DFT results

Task: estimate the r2SCAN result for La₅Y₂In₄ (P2/m, No. 10).
Answer: C46 6.4 GPa